Relaxed structures from a DFT study of an adatom of N on free-standing monolayer WSi2N4

They can include metastable forms and reference structures, such as a clean host or a free molecule. Learned potentials proposed many of the starting structures, and made any amorphous part.

A slab (N145Si72W36, charge +2, net moment 1 μB), relaxed in r2SCAN+rVV10:
253
Lattice="17.354 0 0 -8.677 15.029 0 0 0 23" pbc="T T F"
N 1.443 0.836 7.431
N 4.335 0.836 7.42
N 7.23 0.834 7.413
N 10.124 0.835 7.414
N 13.019 0.836 7.421
N 15.911 0.837 7.433
N 0 3.336 7.432
N 2.891 3.339 7.421
N 5.784 3.339 7.412
N 8.678 3.339 7.412
N 11.571 3.339 7.415
N 14.463 3.339 7.424
N -1.446 5.841 7.423
N 1.445 5.841 7.42
N 4.338 5.845 7.412
N 7.231 5.845 7.411
N 10.124 5.844 7.413
N 13.016 5.843 7.417
N -2.893 8.348 7.416
N -0.001 8.347 7.417
N 2.892 8.349 7.413
N 11.569 8.349 7.415
N 5.785 8.35 7.412
N 8.677 8.35 7.413
N -4.34 10.855 7.416
N -1.447 10.854 7.416
N 1.446 10.854 7.415
N 4.339 10.855 7.414
N 7.231 10.856 7.415
N 10.122 10.855 7.417
N -5.788 13.361 7.423
N -2.895 13.359 7.417
N -0.001 13.359 7.415
N 2.893 13.36 7.415
N 5.787 13.361 7.421
N 8.677 13.361 7.424
Si 0.001 1.67 7.917
Si 2.891 1.671 7.904
Si 5.784 1.67 7.891
Si 8.677 1.669 7.889
Si 11.57 1.67 7.892
Si 14.464 1.671 7.905
Si -1.446 4.172 7.906
Si 1.446 4.173 7.904
Si 4.338 4.175 7.89
Si 7.231 4.175 7.888
Si 10.124 4.175 7.89
Si 13.016 4.174 7.894
Si -2.892 6.678 7.895
Si 0 6.677 7.896
Si 2.892 6.679 7.891
Si 5.785 6.68 7.888
Si 8.677 6.68 7.889
Si 11.57 6.679 7.891
Si -4.339 9.184 7.892
Si -1.447 9.183 7.893
Si 1.445 9.184 7.892
Si 4.338 9.185 7.889
Si 7.231 9.185 7.89
Si 10.123 9.185 7.891
Si -5.786 11.69 7.895
Si -2.894 11.689 7.893
Si -0.001 11.689 7.892
Si 2.892 11.689 7.892
Si 5.785 11.69 7.892
Si 8.677 11.69 7.894
Si -7.233 14.196 7.906
Si -4.34 14.195 7.896
Si -1.447 14.194 7.892
Si 1.446 14.194 7.892
Si 4.339 14.194 7.894
Si 7.232 14.196 7.905
N 2.888 1.671 9.646
N 5.785 1.669 9.634
N 8.677 1.669 9.632
N 11.569 1.67 9.636
N 14.467 1.67 9.648
N -1.444 4.168 9.649
N 1.445 4.17 9.646
N 4.34 4.176 9.633
N 7.232 4.175 9.631
N 10.124 4.175 9.633
N 13.015 4.173 9.638
N -2.892 6.678 9.638
N 0 6.678 9.639
N 2.892 6.68 9.634
N 5.786 6.68 9.631
N 8.678 6.68 9.632
N 11.569 6.679 9.634
N -4.339 9.184 9.635
N -1.447 9.183 9.636
N 1.445 9.184 9.635
N 4.338 9.185 9.632
N 7.231 9.185 9.633
N 10.123 9.185 9.634
N -5.786 11.69 9.638
N -2.893 11.689 9.636
N -0.001 11.689 9.635
N 2.891 11.689 9.635
N 5.785 11.689 9.636
N 8.675 11.69 9.638
N -7.236 14.2 9.649
N -4.34 14.194 9.639
N -1.447 14.193 9.635
N 1.445 14.193 9.635
N 4.337 14.193 9.637
N 7.233 14.198 9.648
N 0.002 1.671 9.665
W 0.002 0.01 10.91
W 2.894 0.001 10.886
W 5.785 0 10.88
W 8.676 0 10.879
W 11.566 -0.001 10.881
W -1.437 2.501 10.91
W 1.443 2.503 10.908
W 4.342 2.507 10.878
W 7.232 2.506 10.876
W 10.121 2.505 10.877
W 13.012 2.505 10.882
W 0.001 5.011 10.886
W 2.896 5.011 10.878
W 5.787 5.011 10.875
W 8.677 5.01 10.876
W 11.568 5.01 10.88
W 14.461 5.008 10.884
W -4.339 7.514 10.88
W -1.446 7.514 10.882
W 1.446 7.515 10.88
W 4.34 7.515 10.876
W 7.232 7.514 10.876
W 10.123 7.514 10.878
W -5.785 10.019 10.88
W -2.893 10.019 10.88
W -0.001 10.019 10.88
W 2.892 10.019 10.879
W 5.784 10.017 10.877
W 8.676 10.019 10.88
W -4.339 12.524 10.882
W -1.447 12.524 10.88
W 1.445 12.523 10.88
W 4.336 12.522 10.881
W 7.229 12.521 10.882
W 10.121 12.524 10.884
W 5.779 15.026 10.881
N 2.908 1.672 12.125
N 5.789 1.672 12.121
N 8.675 1.671 12.121
N 11.562 1.67 12.125
N 14.455 1.66 12.127
N -1.45 4.181 12.131
N 1.456 4.187 12.125
N 4.344 4.178 12.121
N 7.232 4.176 12.12
N 10.121 4.175 12.122
N 13.012 4.175 12.128
N -2.895 6.68 12.125
N 0.001 6.682 12.128
N 2.897 6.682 12.121
N 5.787 6.68 12.12
N 8.677 6.68 12.121
N 11.568 6.68 12.124
N -4.34 9.184 12.124
N -1.447 9.185 12.125
N 1.446 9.184 12.124
N 4.339 9.183 12.121
N 7.23 9.182 12.122
N 10.123 9.183 12.124
N -5.785 11.687 12.125
N -2.893 11.688 12.125
N -0.001 11.689 12.125
N 2.89 11.687 12.125
N 5.781 11.683 12.125
N 8.676 11.686 12.128
N -7.227 14.188 12.131
N -4.336 14.193 12.128
N -1.446 14.194 12.124
N 1.444 14.193 12.125
N 4.334 14.191 12.128
N 7.219 14.193 12.127
N 0.005 1.673 12.204
Si 14.379 1.69 13.839
Si 7.207 14.113 13.839
Si 2.92 1.671 13.863
Si 5.793 1.671 13.865
Si 8.67 1.671 13.864
Si 11.541 1.671 13.867
Si -1.44 4.187 13.869
Si 1.461 4.198 13.863
Si 4.344 4.178 13.865
Si 7.232 4.177 13.863
Si 10.119 4.177 13.865
Si 13.008 4.181 13.871
Si -2.894 6.684 13.868
Si 0.001 6.683 13.872
Si 2.897 6.686 13.865
Si 5.787 6.679 13.863
Si 8.677 6.679 13.864
Si 11.567 6.681 13.866
Si -4.339 9.184 13.867
Si -1.448 9.185 13.869
Si 1.444 9.184 13.868
Si 4.336 9.178 13.864
Si 7.231 9.179 13.865
Si 10.123 9.182 13.866
Si -5.782 11.685 13.868
Si -2.893 11.688 13.869
Si -0.004 11.687 13.868
Si 2.885 11.683 13.868
Si 5.772 11.664 13.867
Si 8.679 11.68 13.871
Si -7.217 14.193 13.869
Si -4.335 14.193 13.872
Si -1.448 14.192 13.868
Si 1.437 14.191 13.868
Si 4.323 14.185 13.87
Si 0.04 1.693 14.069
N 1.518 0.813 14.341
N 4.359 0.834 14.346
N 7.233 0.833 14.344
N 10.108 0.831 14.346
N 15.815 0.781 14.299
N 2.901 3.345 14.339
N 5.789 3.341 14.341
N 8.675 3.34 14.341
N 11.563 3.341 14.345
N 14.458 3.338 14.346
N 0.017 3.413 14.341
N 4.342 5.848 14.341
N 7.232 5.845 14.341
N 10.122 5.846 14.343
N 13.013 5.848 14.347
N -1.452 5.855 14.348
N 1.456 5.863 14.346
N 5.784 8.348 14.341
N 8.677 8.348 14.343
N 11.569 8.349 14.344
N -2.895 8.352 14.345
N -0.002 8.353 14.347
N 2.892 8.352 14.344
N 4.328 10.842 14.346
N 7.228 10.848 14.345
N -4.337 10.851 14.345
N -1.448 10.853 14.346
N 1.441 10.852 14.346
N 10.125 10.851 14.347
N -5.778 13.349 14.348
N -2.891 13.356 14.347
N -0.005 13.356 14.346
N 2.882 13.353 14.348
N 8.674 13.357 14.346
N 12.977 0.83 14.35
N 5.762 13.328 14.35
N 16.518 1.187 15.589

A slab (N145Si72W36, charge +2, net moment 1 μB), relaxed in r2SCAN+rVV10:
253
Lattice="17.354 0 0 -8.677 15.029 0 0 0 23" pbc="T T F"
N 1.447 0.835 7.285
N 4.339 0.835 7.289
N 7.231 0.835 7.289
N 10.123 0.835 7.289
N 13.015 0.835 7.285
N 15.908 0.835 7.285
N 0.001 3.341 7.285
N 2.893 3.34 7.288
N 5.785 3.34 7.289
N 8.677 3.34 7.289
N 11.569 3.34 7.288
N 14.461 3.341 7.285
N -1.446 5.846 7.286
N 1.447 5.845 7.289
N 4.339 5.845 7.289
N 7.231 5.845 7.288
N 10.123 5.845 7.289
N 13.015 5.845 7.289
N -2.892 8.35 7.288
N 0 8.35 7.288
N 2.893 8.349 7.289
N 5.785 8.349 7.289
N 8.677 8.349 7.289
N 11.569 8.349 7.289
N -4.338 10.854 7.288
N -1.446 10.854 7.288
N 1.446 10.854 7.288
N 4.339 10.854 7.289
N 7.231 10.854 7.288
N 10.123 10.854 7.289
N -5.784 13.359 7.286
N -2.892 13.359 7.288
N 0 13.359 7.288
N 2.891 13.359 7.286
N 5.784 13.358 7.285
N 8.677 13.358 7.285
Si 0.001 1.671 7.758
Si 2.893 1.671 7.764
Si 5.785 1.671 7.766
Si 8.677 1.671 7.766
Si 11.568 1.671 7.764
Si 14.461 1.671 7.758
Si -1.446 4.176 7.759
Si 1.447 4.175 7.764
Si 4.339 4.175 7.766
Si 7.231 4.175 7.766
Si 10.122 4.175 7.766
Si 13.014 4.175 7.764
Si -2.893 6.68 7.765
Si 0 6.68 7.765
Si 2.893 6.68 7.766
Si 5.785 6.679 7.766
Si 8.677 6.679 7.766
Si 11.569 6.68 7.766
Si -4.339 9.184 7.766
Si -1.446 9.185 7.766
Si 1.446 9.184 7.766
Si 4.339 9.184 7.766
Si 7.231 9.184 7.766
Si 10.123 9.184 7.766
Si -5.784 11.689 7.765
Si -2.892 11.689 7.766
Si 0 11.689 7.766
Si 2.892 11.689 7.765
Si 5.785 11.688 7.764
Si 8.677 11.688 7.764
Si -7.229 14.193 7.759
Si -4.338 14.194 7.765
Si -1.446 14.194 7.766
Si 1.445 14.194 7.765
Si 4.337 14.193 7.76
Si 7.231 14.193 7.758
N 0.002 1.671 9.503
N 2.891 1.672 9.508
N 5.784 1.671 9.509
N 8.678 1.671 9.509
N 11.571 1.672 9.508
N 14.46 1.671 9.503
N -1.446 4.175 9.503
N 1.447 4.172 9.508
N 4.338 4.175 9.509
N 7.231 4.175 9.509
N 10.124 4.175 9.509
N 13.014 4.172 9.508
N -2.893 6.679 9.508
N 0 6.679 9.508
N 2.893 6.679 9.509
N 5.785 6.68 9.509
N 8.677 6.68 9.509
N 11.569 6.679 9.509
N -4.339 9.184 9.508
N -1.446 9.184 9.508
N 1.447 9.184 9.508
N 4.34 9.184 9.509
N 7.231 9.185 9.509
N 10.122 9.184 9.509
N -5.786 11.689 9.508
N -2.893 11.69 9.508
N 0.001 11.69 9.508
N 2.894 11.689 9.508
N 5.788 11.69 9.508
N 8.674 11.69 9.508
N -7.23 14.194 9.503
N -4.339 14.195 9.508
N -1.446 14.195 9.508
N 1.447 14.195 9.508
N 4.338 14.194 9.503
N 7.231 14.192 9.503
W -1.446 2.509 10.743
W -8.674 15.027 10.743
W 5.781 15.027 10.743
W 2.893 0.001 10.754
W 5.785 0.001 10.755
W 8.677 0.001 10.755
W 11.569 0.001 10.754
W 1.448 2.506 10.756
W 4.339 2.506 10.756
W 7.231 2.506 10.756
W 10.122 2.506 10.756
W 13.014 2.506 10.756
W -2.893 5.01 10.754
W 0.001 5.01 10.754
W 2.893 5.01 10.756
W 5.785 5.01 10.756
W 8.677 5.01 10.756
W 11.568 5.01 10.756
W -4.339 7.514 10.755
W -1.446 7.514 10.755
W 1.447 7.514 10.755
W 4.339 7.514 10.756
W 7.231 7.514 10.756
W 10.122 7.514 10.756
W -5.785 10.019 10.755
W -2.893 10.019 10.755
W 0 10.019 10.755
W 2.893 10.019 10.755
W 5.785 10.018 10.756
W 8.677 10.018 10.756
W -7.231 12.523 10.754
W -4.339 12.524 10.755
W -1.446 12.525 10.755
W 1.447 12.524 10.755
W 4.339 12.523 10.754
W 7.231 12.523 10.756
N -0.024 1.656 12.002
N 2.892 1.669 12.006
N 5.785 1.67 12.003
N 8.677 1.67 12.003
N 11.569 1.669 12.006
N 14.486 1.656 12.002
N -1.446 4.171 12
N 1.445 4.175 12.006
N 4.339 4.175 12.004
N 7.231 4.175 12.003
N 10.123 4.175 12.004
N 13.016 4.175 12.006
N -2.892 6.678 12.002
N 0 6.678 12.002
N 2.892 6.679 12.003
N 5.785 6.68 12.003
N 8.677 6.68 12.003
N 11.569 6.679 12.003
N -4.339 9.184 12.002
N -1.446 9.184 12.002
N 1.447 9.184 12.002
N 4.339 9.184 12.003
N 7.231 9.184 12.004
N 10.123 9.184 12.003
N -5.786 11.69 12.002
N -2.893 11.69 12.002
N 0 11.69 12.002
N 2.894 11.69 12.002
N 5.784 11.69 12.006
N 8.678 11.69 12.006
N -7.234 14.196 12
N -4.34 14.195 12.002
N -1.446 14.195 12.002
N 1.447 14.195 12.002
N 4.342 14.196 12
N 7.231 14.223 12.002
Si 0.09 1.722 13.694
Si 2.916 1.675 13.743
Si 5.79 1.671 13.743
Si 8.672 1.671 13.743
Si 11.546 1.675 13.743
Si 14.371 1.722 13.694
Si -1.446 4.187 13.732
Si 1.462 4.192 13.743
Si 4.345 4.179 13.743
Si 7.231 4.176 13.744
Si 10.117 4.178 13.743
Si 13 4.192 13.743
Si -2.893 6.685 13.741
Si 0.001 6.685 13.741
Si 2.896 6.684 13.743
Si 5.786 6.679 13.744
Si 8.676 6.679 13.744
Si 11.566 6.684 13.743
Si -4.338 9.185 13.742
Si -1.446 9.186 13.742
Si 1.445 9.185 13.742
Si 4.337 9.179 13.743
Si 7.231 9.177 13.743
Si 10.125 9.179 13.743
Si -5.78 11.686 13.741
Si -2.891 11.688 13.742
Si -0.001 11.688 13.742
Si 2.888 11.686 13.741
Si 5.777 11.667 13.743
Si 8.685 11.667 13.743
Si 7.231 14.09 13.693
Si -7.22 14.188 13.732
Si -4.333 14.192 13.741
Si -1.446 14.193 13.742
Si 1.441 14.192 13.741
Si 4.328 14.188 13.732
N 1.455 0.835 14.227
N 4.345 0.833 14.227
N 7.231 0.833 14.225
N 10.117 0.833 14.227
N 13.007 0.835 14.227
N 0.004 3.347 14.227
N 2.895 3.342 14.227
N 5.786 3.34 14.225
N 8.676 3.34 14.225
N 11.566 3.342 14.227
N 14.458 3.347 14.228
N -1.446 5.845 14.223
N 4.339 5.846 14.225
N 7.231 5.845 14.225
N 10.123 5.846 14.225
N 1.448 5.851 14.227
N 13.014 5.851 14.227
N 5.784 8.348 14.225
N 8.678 8.348 14.225
N -2.892 8.351 14.224
N -0.001 8.351 14.224
N 2.891 8.35 14.225
N 11.571 8.35 14.225
N 4.333 10.85 14.228
N 10.128 10.85 14.227
N -4.337 10.854 14.223
N -1.446 10.854 14.223
N 1.445 10.854 14.224
N 7.231 10.851 14.227
N -5.784 13.359 14.223
N -2.892 13.358 14.223
N -0.001 13.358 14.223
N 2.892 13.359 14.223
N 5.78 13.352 14.227
N 8.681 13.352 14.227
N 15.908 0.835 14.319
N 15.908 0.837 15.715

A slab (N145Si72W36, charge +1, net moment 2 μB), relaxed in r2SCAN+rVV10:
253
Lattice="17.354 0 0 -8.677 15.029 0 0 0 23" pbc="T T F"
N 1.447 0.835 7.284
N 4.339 0.835 7.288
N 7.231 0.835 7.288
N 10.123 0.835 7.288
N 13.015 0.835 7.284
N 15.908 0.835 7.284
N 0.001 3.341 7.284
N 2.893 3.34 7.287
N 5.785 3.34 7.288
N 8.677 3.34 7.288
N 11.569 3.34 7.287
N 14.461 3.341 7.284
N -1.446 5.846 7.286
N 1.447 5.845 7.288
N 4.339 5.845 7.288
N 7.231 5.845 7.288
N 10.123 5.845 7.288
N 13.015 5.845 7.288
N -2.892 8.35 7.287
N 0 8.35 7.287
N 2.893 8.349 7.288
N 5.785 8.349 7.288
N 8.677 8.349 7.288
N 11.569 8.349 7.288
N -4.338 10.854 7.287
N -1.446 10.854 7.287
N 1.446 10.854 7.287
N 4.339 10.854 7.288
N 7.231 10.854 7.287
N 10.123 10.854 7.288
N -5.784 13.359 7.286
N -2.892 13.359 7.287
N 0 13.359 7.287
N 2.892 13.359 7.286
N 5.784 13.358 7.285
N 8.677 13.358 7.285
Si 0.001 1.671 7.765
Si 2.894 1.671 7.771
Si 5.785 1.671 7.774
Si 8.676 1.671 7.774
Si 11.568 1.671 7.771
Si 14.461 1.671 7.765
Si -1.446 4.177 7.767
Si 1.447 4.175 7.771
Si 4.34 4.175 7.774
Si 7.231 4.175 7.774
Si 10.122 4.175 7.774
Si 13.014 4.175 7.771
Si -2.893 6.681 7.772
Si 0 6.681 7.773
Si 2.893 6.68 7.774
Si 5.785 6.679 7.774
Si 8.677 6.679 7.774
Si 11.569 6.68 7.774
Si -4.339 9.184 7.774
Si -1.446 9.185 7.773
Si 1.446 9.184 7.774
Si 4.339 9.184 7.774
Si 7.231 9.183 7.774
Si 10.123 9.184 7.774
Si -5.784 11.689 7.773
Si -2.892 11.689 7.773
Si 0 11.689 7.773
Si 2.892 11.689 7.773
Si 5.785 11.688 7.771
Si 8.677 11.688 7.771
Si -7.229 14.193 7.767
Si -4.337 14.194 7.773
Si -1.446 14.194 7.774
Si 1.445 14.194 7.773
Si 4.337 14.193 7.767
Si 7.231 14.193 7.765
N 0.002 1.671 9.506
N 2.891 1.672 9.511
N 5.784 1.671 9.512
N 8.677 1.671 9.512
N 11.571 1.672 9.511
N 14.459 1.671 9.506
N -1.446 4.176 9.506
N 1.448 4.172 9.511
N 4.338 4.175 9.512
N 7.231 4.175 9.512
N 10.124 4.175 9.512
N 13.014 4.172 9.511
N -2.893 6.679 9.511
N 0 6.679 9.511
N 2.893 6.679 9.512
N 5.785 6.68 9.512
N 8.677 6.68 9.512
N 11.569 6.679 9.512
N -4.339 9.184 9.511
N -1.446 9.184 9.511
N 1.447 9.184 9.511
N 4.339 9.184 9.512
N 7.231 9.185 9.512
N 10.122 9.184 9.512
N -5.785 11.689 9.511
N -2.893 11.69 9.511
N 0 11.69 9.511
N 2.893 11.689 9.511
N 5.788 11.69 9.511
N 8.674 11.69 9.511
N -7.23 14.194 9.506
N -4.339 14.195 9.511
N -1.446 14.195 9.511
N 1.447 14.195 9.511
N 4.338 14.194 9.506
N 7.231 14.192 9.506
W -1.446 2.509 10.748
W -8.673 15.027 10.748
W 5.781 15.027 10.748
W 2.894 0 10.76
W 5.785 0 10.761
W 8.677 0 10.761
W 11.568 0 10.76
W 1.448 2.506 10.762
W 4.34 2.506 10.762
W 7.231 2.505 10.762
W 10.122 2.506 10.762
W 13.014 2.506 10.762
W -2.893 5.011 10.76
W 0.001 5.011 10.76
W 2.893 5.01 10.762
W 5.785 5.01 10.762
W 8.677 5.01 10.762
W 11.568 5.01 10.762
W -4.339 7.515 10.761
W -1.446 7.515 10.761
W 1.447 7.515 10.761
W 4.339 7.514 10.762
W 7.231 7.514 10.762
W 10.123 7.514 10.762
W -5.785 10.019 10.761
W -2.892 10.019 10.761
W 0 10.019 10.761
W 2.892 10.019 10.761
W 5.785 10.018 10.762
W 8.677 10.018 10.762
W -7.231 12.523 10.76
W -4.338 12.524 10.761
W -1.446 12.524 10.761
W 1.446 12.524 10.761
W 4.338 12.523 10.76
W 7.231 12.522 10.762
N -0.025 1.656 12.01
N 2.893 1.669 12.014
N 5.785 1.67 12.012
N 8.677 1.67 12.012
N 11.569 1.669 12.014
N 14.487 1.656 12.01
N -1.446 4.171 12.008
N 1.445 4.176 12.014
N 4.339 4.175 12.013
N 7.231 4.175 12.013
N 10.123 4.175 12.013
N 13.016 4.176 12.014
N -2.892 6.678 12.012
N 0 6.678 12.012
N 2.892 6.68 12.013
N 5.785 6.68 12.013
N 8.677 6.68 12.013
N 11.569 6.68 12.013
N -4.339 9.184 12.012
N -1.446 9.184 12.011
N 1.446 9.184 12.012
N 4.339 9.185 12.013
N 7.231 9.184 12.013
N 10.123 9.185 12.013
N -5.786 11.69 12.012
N -2.893 11.689 12.011
N 0 11.689 12.011
N 2.893 11.69 12.012
N 5.784 11.69 12.014
N 8.678 11.69 12.014
N -7.234 14.196 12.008
N -4.339 14.195 12.012
N -1.446 14.194 12.012
N 1.447 14.195 12.012
N 4.342 14.196 12.008
N 7.231 14.223 12.01
Si 0.093 1.723 13.698
Si 2.916 1.675 13.747
Si 5.79 1.671 13.748
Si 8.671 1.671 13.748
Si 11.545 1.675 13.747
Si 14.369 1.723 13.698
Si -1.446 4.187 13.736
Si 1.462 4.193 13.747
Si 4.345 4.179 13.748
Si 7.231 4.176 13.748
Si 10.116 4.179 13.748
Si 12.999 4.193 13.747
Si -2.893 6.685 13.746
Si 0.001 6.685 13.746
Si 2.896 6.684 13.748
Si 5.786 6.679 13.748
Si 8.676 6.679 13.748
Si 11.566 6.684 13.748
Si -4.338 9.185 13.747
Si -1.446 9.186 13.746
Si 1.445 9.185 13.747
Si 4.337 9.179 13.748
Si 7.231 9.177 13.748
Si 10.125 9.179 13.748
Si -5.78 11.686 13.746
Si -2.891 11.688 13.746
Si -0.001 11.688 13.746
Si 2.888 11.686 13.746
Si 5.777 11.666 13.747
Si 8.685 11.666 13.747
Si 7.231 14.087 13.697
Si -7.22 14.188 13.736
Si -4.333 14.192 13.746
Si -1.446 14.193 13.747
Si 1.441 14.192 13.746
Si 4.328 14.188 13.736
N 1.455 0.835 14.238
N 4.345 0.833 14.24
N 7.231 0.834 14.238
N 10.117 0.833 14.24
N 13.007 0.835 14.238
N 0.004 3.347 14.239
N 2.896 3.342 14.239
N 5.786 3.34 14.238
N 8.676 3.34 14.238
N 11.566 3.342 14.239
N 14.457 3.347 14.239
N -1.446 5.845 14.235
N 4.339 5.846 14.238
N 7.231 5.845 14.238
N 10.123 5.846 14.238
N 1.448 5.851 14.24
N 13.014 5.851 14.24
N 5.784 8.348 14.238
N 8.678 8.348 14.238
N -2.892 8.351 14.236
N -0.001 8.351 14.236
N 2.891 8.35 14.238
N 11.571 8.35 14.238
N 4.334 10.85 14.24
N 10.128 10.85 14.24
N -4.337 10.854 14.236
N -1.446 10.854 14.236
N 1.445 10.854 14.236
N 7.231 10.851 14.239
N -5.785 13.359 14.235
N -2.892 13.358 14.236
N -0.001 13.358 14.236
N 2.893 13.359 14.236
N 5.78 13.351 14.238
N 8.681 13.351 14.238
N 15.908 0.835 14.328
N 15.908 0.838 15.716

A slab (N145Si72W36, net moment 1 μB), relaxed in r2SCAN+rVV10:
253
Lattice="17.354 0 0 -8.677 15.029 0 0 0 23" pbc="T T F"
N 1.444 0.833 7.417
N 4.337 0.834 7.409
N 7.231 0.834 7.407
N 10.124 0.834 7.409
N 13.017 0.833 7.417
N 15.908 0.831 7.426
N -0.001 3.336 7.415
N 2.891 3.338 7.408
N 5.784 3.339 7.405
N 8.677 3.339 7.405
N 11.57 3.338 7.408
N 14.462 3.336 7.415
N -1.446 5.843 7.408
N 1.445 5.843 7.407
N 4.338 5.843 7.404
N 7.231 5.843 7.403
N 10.124 5.843 7.404
N 13.016 5.843 7.407
N -2.892 8.349 7.408
N 0 8.349 7.408
N 2.892 8.349 7.406
N 5.784 8.349 7.405
N 8.677 8.349 7.405
N 11.569 8.349 7.406
N -4.34 10.855 7.409
N -1.446 10.855 7.409
N 1.448 10.855 7.409
N 4.341 10.856 7.413
N 7.231 10.855 7.413
N 10.121 10.856 7.413
N -5.788 13.36 7.415
N -2.894 13.359 7.409
N 0.001 13.359 7.409
N 2.896 13.36 7.415
N 5.787 13.36 7.424
N 8.674 13.36 7.424
Si -0.001 1.667 7.914
Si 2.891 1.669 7.903
Si 5.784 1.669 7.9
Si 8.677 1.669 7.9
Si 11.57 1.669 7.903
Si 14.462 1.667 7.914
Si -1.446 4.173 7.903
Si 1.446 4.173 7.901
Si 4.338 4.174 7.898
Si 7.231 4.174 7.897
Si 10.123 4.174 7.898
Si 13.016 4.173 7.901
Si -2.892 6.679 7.9
Si 0 6.679 7.9
Si 2.892 6.679 7.898
Si 5.785 6.679 7.897
Si 8.677 6.679 7.897
Si 11.57 6.679 7.898
Si -4.339 9.185 7.901
Si -1.446 9.185 7.901
Si 1.447 9.185 7.901
Si 4.339 9.184 7.9
Si 7.231 9.184 7.899
Si 10.123 9.184 7.9
Si -5.787 11.69 7.905
Si -2.893 11.69 7.902
Si 0.001 11.69 7.902
Si 2.894 11.69 7.905
Si 5.786 11.69 7.912
Si 8.675 11.69 7.912
Si -7.234 14.194 7.915
Si -4.34 14.194 7.903
Si -1.446 14.194 7.901
Si 1.448 14.194 7.903
Si 4.341 14.194 7.915
Si 7.231 14.193 7.926
N -0.003 1.665 9.649
N 2.89 1.67 9.638
N 5.784 1.669 9.634
N 8.677 1.669 9.634
N 11.571 1.67 9.638
N 14.464 1.665 9.649
N -1.446 4.176 9.637
N 1.446 4.174 9.636
N 4.338 4.173 9.633
N 7.231 4.173 9.631
N 10.123 4.173 9.633
N 13.015 4.174 9.636
N -2.892 6.68 9.635
N 0 6.68 9.635
N 2.892 6.679 9.632
N 5.784 6.677 9.63
N 8.677 6.677 9.63
N 11.57 6.679 9.632
N -4.338 9.185 9.635
N -1.446 9.185 9.635
N 1.446 9.185 9.635
N 4.338 9.183 9.633
N 7.231 9.182 9.632
N 10.124 9.183 9.633
N -5.786 11.69 9.639
N -2.893 11.69 9.636
N 0 11.69 9.636
N 2.893 11.69 9.639
N 5.788 11.692 9.646
N 8.674 11.692 9.646
N -7.238 14.195 9.649
N -4.34 14.194 9.637
N -1.446 14.194 9.635
N 1.448 14.194 9.637
N 4.346 14.195 9.649
N 7.231 14.191 9.664
W 2.892 0.001 10.889
W 5.785 0 10.885
W 8.677 0 10.885
W 11.57 0.001 10.889
W -1.446 2.51 10.887
W 1.448 2.507 10.888
W 4.339 2.505 10.885
W 7.231 2.504 10.884
W 10.123 2.505 10.885
W 13.014 2.506 10.888
W -2.893 5.012 10.887
W 0.001 5.012 10.887
W 2.894 5.01 10.883
W 5.785 5.008 10.882
W 8.676 5.008 10.882
W 11.568 5.01 10.883
W -4.339 7.515 10.885
W -1.446 7.515 10.886
W 1.447 7.515 10.885
W 4.339 7.513 10.882
W 7.231 7.511 10.881
W 10.123 7.513 10.882
W -5.785 10.018 10.886
W -2.893 10.02 10.886
W 0 10.02 10.886
W 2.892 10.018 10.886
W 5.785 10.015 10.884
W 8.676 10.015 10.884
W -7.231 12.522 10.893
W -4.339 12.524 10.888
W -1.446 12.524 10.886
W 1.446 12.524 10.888
W 4.338 12.522 10.893
W 7.231 12.526 10.915
W 5.792 15.021 10.916
W 8.669 15.021 10.916
N -0.005 1.679 12.139
N 2.895 1.672 12.14
N 5.785 1.67 12.135
N 8.676 1.67 12.135
N 11.567 1.672 12.14
N 14.467 1.679 12.139
N -1.446 4.179 12.14
N 1.45 4.18 12.137
N 4.34 4.175 12.134
N 7.231 4.174 12.133
N 10.121 4.175 12.134
N 13.011 4.18 12.137
N -2.893 6.681 12.137
N 0.001 6.681 12.137
N 2.894 6.68 12.134
N 5.785 6.677 12.132
N 8.676 6.677 12.132
N 11.568 6.68 12.134
N -4.339 9.184 12.136
N -1.446 9.185 12.137
N 1.446 9.184 12.136
N 4.338 9.179 12.134
N 7.231 9.177 12.133
N 10.123 9.179 12.134
N -5.783 11.687 12.14
N -2.892 11.689 12.137
N -0.001 11.689 12.137
N 2.89 11.687 12.14
N 5.779 11.673 12.137
N 8.682 11.673 12.137
N -7.223 14.194 12.143
N -4.336 14.195 12.137
N -1.446 14.195 12.136
N 1.444 14.195 12.137
N 4.33 14.194 12.143
N 7.231 14.188 12.219
Si 0.06 1.731 13.844
Si 14.401 1.731 13.844
Si 2.902 1.672 13.874
Si 5.787 1.67 13.869
Si 8.675 1.67 13.869
Si 11.56 1.672 13.874
Si -1.446 4.192 13.873
Si 1.462 4.198 13.87
Si 4.343 4.177 13.868
Si 7.231 4.174 13.867
Si 10.118 4.177 13.868
Si 13 4.198 13.87
Si -2.894 6.688 13.871
Si 0.001 6.688 13.871
Si 2.896 6.685 13.867
Si 5.786 6.678 13.866
Si 8.676 6.678 13.866
Si 11.565 6.685 13.867
Si -4.338 9.186 13.871
Si -1.446 9.188 13.871
Si 1.446 9.186 13.871
Si 4.335 9.176 13.868
Si 7.231 9.177 13.868
Si 10.126 9.176 13.868
Si -5.782 11.686 13.875
Si -2.891 11.69 13.872
Si -0.001 11.69 13.872
Si 2.889 11.686 13.875
Si 5.772 11.664 13.867
Si 8.69 11.664 13.867
Si -7.223 14.182 13.873
Si -4.334 14.193 13.871
Si -1.446 14.194 13.87
Si 1.441 14.193 13.871
Si 4.331 14.182 13.873
Si 7.231 14.147 14.064
N 15.908 0.94 14.316
N 1.447 0.839 14.365
N 4.343 0.835 14.365
N 7.231 0.835 14.363
N 10.119 0.835 14.366
N 13.015 0.838 14.365
N 2.897 3.344 14.364
N 5.786 3.34 14.362
N 8.675 3.34 14.362
N 11.565 3.344 14.364
N 0.015 3.374 14.369
N 14.446 3.374 14.369
N 4.34 5.845 14.36
N 7.231 5.843 14.36
N 10.122 5.845 14.36
N -1.446 5.856 14.366
N 1.451 5.859 14.365
N 13.011 5.859 14.365
N 2.89 8.348 14.363
N 5.784 8.344 14.36
N 8.678 8.344 14.36
N 11.572 8.348 14.363
N -2.892 8.354 14.365
N -0.001 8.354 14.365
N 4.327 10.836 14.365
N 7.231 10.844 14.359
N 10.135 10.836 14.365
N -4.335 10.853 14.366
N -1.446 10.856 14.365
N 1.442 10.853 14.366
N 5.73 13.307 14.36
N 8.732 13.307 14.36
N -5.772 13.358 14.367
N -2.889 13.359 14.364
N -0.003 13.359 14.364
N 2.88 13.358 14.367
N 15.909 0.132 15.597
